Computed values

formula; space group; system; functional; remark; ⁹¹Zr quadrupole coupling constant CQ [MHz]; EFG asymmetry (Vxx − Vyy)/Vzz
monoclinic zirconium(IV) oxide; P21/c; H_i–Ta_Zr complex, charge +1, spin 1/2, about C1 symmetry, nucleus: Zr with 7 O at 2.05 to 2.26 Å, 3.54 Å from the atom with the most spin; HSE06 hybrid DFT; "not checked against measurements; this charge is never the stable one"; -22.0; 0.28